Simulation summary

Ni3GeTe2 in P63/mmc, sheet, 2 layers / r2SCAN+D3(BJ) / DOS within ~0.2 eV of E$_{F}$ 0.543 states/eV per atom
Y5InSe4 in I4/m, (001) surface, 8.7 Å film / r²SCAN / DOS within ~0.2 eV of E$_{F}$ 0.357 states/eV per atom
PdZn8 in I4/mmm, (100) surface, 8.1 Å film / BEEF-vdW (remark: doubtful) / DOS within ~0.2 eV of E$_{F}$ 0.386 states/eV per atom
Sn$_{2}$Ni$_{3}$Au$_{2}$ in R$\bar{3}$m, rhombohedral, (0001) face, 13.5 Å film / GGA-PBEsol / DOS within ~0.2 eV of E$_{F}$ 0.483 states/eV per atom
AuPd$_{5}$ in C2/m, monoclinic / r2SCAN+SOC / DOS within ~0.2 eV of E$_{F}$ 1.673 states/eV per atom
Sn$_{2}$Ga$_{3}$PtCa$_{3}$ in P$\bar{6}$2m, hexagonal, (10$\bar{1}$0) face, 18.7 Å film / v2-sregTM / DOS within ~0.2 eV of E$_{F}$ 0.475 states/eV per atom
SrY4In5 in P4/mmm, (110) surface, 5.3 Å film / WC (remark: doubtful) / DOS within ~0.2 eV of E$_{F}$ 0.881 states/eV per atom
Pd2InGa in P63/mmc, (10-10) surface, 10.8 Å film / GGA-PBEsol / DOS within ~0.2 eV of E$_{F}$ 0.390 states/eV per atom
NiCu5 in Amm2, (010) surface, 7.5 Å film / GGA-PBEsol / DOS within ~0.2 eV of E$_{F}$ 0.453 states/eV per atom
LaGaAl3 in I4mm / DFT-LDA / DOS within ~0.2 eV of E$_{F}$ 0.483 states/eV per atom
Ti4Nb3 in I4/mmm / OFR2 / DOS within ~0.2 eV of E$_{F}$ 1.814 states/eV per atom
W8Mo in I4/mmm, (110) surface, 20.0 Å film / r²SCAN / DOS within ~0.2 eV of E$_{F}$ 0.537 states/eV per atom
V$_{2}$Ti, (110)-oriented film, about 9 Å thick, with Sc for the outermost Ti / HSE / DOS within ~0.2 eV of E$_{F}$ 1.030 states/eV per atom
HfRhAs in P-62m, (10-10) surface, 22.9 Å film / r2SCAN+D3(BJ)-ATM / DOS within ~0.2 eV of E$_{F}$ 0.420 states/eV per atom
ordered Ba$_{0.5}$Sr$_{0.25}$Ca$_{0.25}$ in F$\bar{4}$3m, cubic, (110) face, 6.6 Å film / HSE (remark: doubtful) / DOS within ~0.2 eV of E$_{F}$ 1.009 states/eV per atom
Al$_{2}$CuAg$_{2}$ in R$\bar{3}$m, rhombohedral / GGA-PBEsol / DOS within ~0.2 eV of E$_{F}$ 0.303 states/eV per atom / Hill shear modulus 33.15 GPa / E$_{Hill}$ 90.70 GPa / elastic modulus C$_{11}$ 151.6 GPa / elastic modulus C$_{12}$ 100.8 GPa / elastic modulus C$_{13}$ 79.16 GPa
Cu$_{2}$PdHf$_{2}$ in P4/mbm, tetragonal / HSE / DOS within ~0.2 eV of E$_{F}$ 0.573 states/eV per atom
HfY$_{2}$P$_{3}$ in I4/mmm, tetragonal / r2SCAN+SOC / DOS within ~0.2 eV of E$_{F}$ 0.233 states/eV per atom
In$_{4}$AuSb in R$\bar{3}$m, rhombohedral, (11$\bar{2}$0) face, 4.6 Å film / r2SCAN+SOC (remark: doubtful) / DOS within ~0.2 eV of E$_{F}$ 0.398 states/eV per atom
manganese monoboride in Cmcm, orthorhombic / PBEsol+SOC / DOS within ~0.2 eV of E$_{F}$ 0.542 states/eV per atom / maximum spin magnetic moment on a single atom 1.830 μ_B / largest magnitude of the atomic orbital moment μ$_{L}$ 0.014 μ_B
Nb$_{2}$Se in C2/m, monoclinic, (100) face, 13.9 Å film / HSE / DOS within ~0.2 eV of E$_{F}$ 0.350 states/eV per atom
Nb$_{10}$Ti in C2/m, monoclinic, (001) face, 18.5 Å film / r²SCAN / DOS within ~0.2 eV of E$_{F}$ 1.392 states/eV per atom
VNbSb$_{4}$ in Cm, monoclinic, (010) face, 5.4 Å film / HSE / DOS within ~0.2 eV of E$_{F}$ 0.531 states/eV per atom
Ni$_{2}$ScP$_{2}$ in I4/mmm, tetragonal, (100) face, 5.6 Å film / GGA-PBEsol / DOS within ~0.2 eV of E$_{F}$ 0.658 states/eV per atom
RhLa$_{2}$Se in R$\bar{3}$m, rhombohedral, (11$\bar{2}$0) face, 8.2 Å film / AM05 / DOS within ~0.2 eV of E$_{F}$ 0.697 states/eV per atom
PtPS in P213, (001) surface, 5.8 Å film / r2SCAN+D3(BJ) / DOS within ~0.2 eV of E$_{F}$ 0.369 states/eV per atom
AlRuZr in P$\bar{6}$2m, hexagonal, (10$\bar{1}$0) face, 21.0 Å film / r²SCAN / DOS within ~0.2 eV of E$_{F}$ 0.647 states/eV per atom
Ni$_{4}$Cr in I4/m, tetragonal / rMGGAC / DOS within ~0.2 eV of E$_{F}$ 1.160 states/eV per atom
NiInO$_{3}$ in Pnma, orthorhombic, (001) face, 10.2 Å film / GGA-PBEsol / DOS within ~0.2 eV of E$_{F}$ 0.313 states/eV per atom / spin polarization near the Fermi level -16.42 % / maximum spin magnetic moment on a single atom 0.631 μ_B
NiPdTaTe$_{3}$ in P2$_{1}$/m, monoclinic, two-dimensional crystal, 2 layers / r2SCAN+D3(BJ) / DOS within ~0.2 eV of E$_{F}$ 0.342 states/eV per atom
Mn$_{6}$MoTi$_{5}$, (001)-oriented film, about 12 Å thick ({110} on the underlying cubic axes) / r²SCAN (remark: doubtful) / DOS within ~0.2 eV of E$_{F}$ 0.708 states/eV per atom / spin polarization near the Fermi level -55.88 % / maximum spin magnetic moment on a single atom 3.169 μ_B
Ru$_{4}$VZr$_{5}$ in P4/mmm, tetragonal, (110) face, 9.1 Å film / r²SCAN (remark: doubtful) / DOS within ~0.2 eV of E$_{F}$ 0.660 states/eV per atom / spin polarization near the Fermi level 4.62 % / maximum spin magnetic moment on a single atom 2.769 μ_B